Computed values

1. ordered Ba₀.₅Sr₀.₅Y₂O₄ (space group F4̄3m): WC (remark: doubtful: it includes the strain energy of another functional's geometry) energy of mixing from BaY2O4 and SrY2O4 in the Fd-3m structure 2.728 meV/atom